Calculated properties

## ε-FeSi-type NiSi, (001) facet, 6.8 Å film
DFT (r2SCAN) results
remark: doubtful: it includes the strain energy of another functional's geometry
surface formation energy: 1.0 J/m²

## Mn1 Si2 (#140), (101) facet, 5.4 Å film
DFT (r2SCAN) results
remark: doubtful: it includes the strain energy of another functional's geometry
surface formation energy: 1.7 J/m²

## Ge2 Pt1 (#58), (010) facet, 12.4 Å film
DFT-PBEsol results
surface formation energy: 1.3 J/m²

## In1 N2 Sc1 (#166), (11-20) facet, 6.5 Å film
DFT (r2SCAN) results
surface formation energy: 2.2 J/m²

## L21 NbRu2Al, (110) facet, 8.7 Å film
DFT-PBE results
surface formation energy: 2.5 J/m²

## Br2 Cl3 Na5 (#12), (001) facet, 12.8 Å film
PET-MAD-S 1.6 (machine-learned potential) results
surface formation energy: 0.3 J/m²

## Hg1 Pb3 Se1 Te3 (#38), (010) facet, 6.1 Å film
DFT-PBE results
remark: doubtful: it includes the strain energy of another functional's geometry
surface formation energy: 0.4 J/m²

## Fe4 Ni1 (#69), (010) facet, 5.9 Å film
PET-OMat-S (machine-learned potential) results
surface formation energy: 2.4 J/m²